DFT results

[scalar-relativistic Hartree-Fock] two-atom system of uncharged P and Zr in free space, pair energy minus the sum of the isolated-atom energies, lowest state found (remark: not checked against measurements): interaction energy (0.2 Å apart) = 11007.1 eV, interaction energy (0.25 Å apart) = 6745.7 eV, interaction energy (0.3 Å apart) = 4403.4 eV, interaction energy (0.35 Å apart) = 3044.7 eV, interaction energy (0.4 Å apart) = 2201.5 eV, interaction energy (0.45 Å apart) = 1607.1 eV
[TASK on r2SCAN geometries] ZnO:Y (P63mc, [Y] = 2.6×10²¹ cm⁻³, 6.25% of Zn sites), periodically repeated neutral dopants, lattice constants fixed at the undoped r2SCAN values, no SOC (remark: the same calculation in HSE06 missed its lab check): calculated change in the band gap (undoped host with as many electrons in jellium) = -0.145 eV, rise of the absorption edge (undoped host with as many electrons in jellium) = 1.833 eV, optical effective mass (undoped host with as many electrons in jellium) = 0.556 m_e, unscreened plasma energy (undoped host with as many electrons in jellium) = 2.56 eV
[ωB97M-V/SMD//B3LYP-D4] attack of aqueous F⁻ that breaks the Si–Si bond of the SiGeSn cluster model Si(SiH₃)(SnH₃)(OH)-SiH₃, 3 added explicit waters, c(etchant) = 1 mol/L, along the associative path (remark: this method missed its lab check): electronic energy of the product complex relative to the separated reactants = -117.7 kJ/mol
[CCSD(T)//PBE0-D3(BJ)] gas-phase reaction RuHI2 → RuI + HI (remark: not checked against measurements; the saddle lies below the separated products; the program warned about an electronic state): activation enthalpy at 298 K (one step) = 135.3 kJ/mol
[r2SCAN + SOC + Boltzmann transport with a constant relaxation time] tetragonal LaRhGe₃ (lanthanum rhodium germanide) (I4mm), at the r2SCAN equilibrium geometry (remark: the same calculation in r2SCAN missed its lab check on Hall coefficients for a constant mean free path): ordinary weak-field Hall coefficient at 295 K (negative if electron-like) (field along a) = 2.40 ×10⁻¹⁰ m³/C, ordinary weak-field Hall coefficient at 295 K (negative if electron-like) (field along c) = 4.64 ×10⁻¹⁰ m³/C, ordinary weak-field Hall coefficient at 295 K (negative if electron-like) (averaged over directions) = 3.15 ×10⁻¹⁰ m³/C
[HISS + transition-state theory with a kT/h prefactor] undercoordinated Si atom (two bonds to O, one to Si, one dangling) near the boundary between SiO₂ and the (110) surface of Si₀.₇₅Ge₀.₂₅ strained to a Si substrate, 1.4 Å into the amorphous SiO2 from interface 1, total charge 0, reaction: Si-H + H′2 → Si-H′ + HH′ (remark: one path at one site in one model; the same calculation in HSE06 missed its lab check): log10 of the zero-point-corrected forward rate per second (at 125 °C) = -14.1, log10 of the zero-point-corrected forward rate per second (at 400 °C) = -2.8, log10 of the zero-point-corrected reverse rate per second (at 125 °C) = -19.8, log10 of the zero-point-corrected reverse rate per second (at 400 °C) = -6.2
[HSEsol] cuprite Cu₂O, copper divacancy, lowest formation energy configuration for each q (remark: not checked against measurements): relaxation volume (charge 0) = -16.4 Å³
[r2SCAN-D4//rev-vdW-DF2] solid Ni(C10H20N3S2)2 (C10H20N3S2 has SMILES CCN(CC)C(=S)N=C([S-])N(CC)CC), molecular solid, space group: P1̄, formula units per primitive cell: 2 (remark: the same calculation in rev-vdW-DF2 missed its lab check on differences between like compounds): static sublimation energy (no vibrations) = 200.6 kJ/mol, sublimation enthalpy at 298 K = 197.5 kJ/mol, D4 dispersion part of the static sublimation energy = 119.9 kJ/mol
[HSE06 (relaxed in HSE06)] one extra H2O molecule (intact or dissociated into two OH groups) in amorphous In-Ga-Zn-O (In:Ga:Zn = 2:1:3), at a site beside a void where it rests at charge 0 as two hydroxyls, with O bonded to Ga at 2.02 Å, In at 2.12 Å, and O bonded to Ga at 1.89 Å, Zn at 2.06 Å, In at 2.43 Å (remark: a learned potential made the glass; not checked against measurements, and a related check on crystals missed; one site in one model): energy as two hydroxyls less that as the whole molecule = -0.53 eV
[CCSD(T)//PBE0-D3(BJ)] the gas-phase reaction BH2(OiPr) → BH + iPrOH (remark: not checked against measurements; the saddle lies below the separated products): activation enthalpy at 298 K (one step) = 454.5 kJ/mol
[r2SCAN-D4//ωB97X-D3(BJ)] e + TiFCl₃ → F + TiCl₃+ + 2e (dissociative ionization, gas phase) (remark: not checked against measurements): thermochemical threshold energy at 0 K = 14.44 eV
[r²SCAN] 2H-WSe2 (P63/mmc), vacancy of W, 2H polytype, at the measured lattice, charge 0, atom: W with 6 Se at 2.44 to 2.56 Å, 3.3 Å from the defect (remark: the ground state's spin is unsure): Bader charge of W (ground state) = 1.17 e, change in the Bader charge of W (from the perfect crystal) = 0.09 e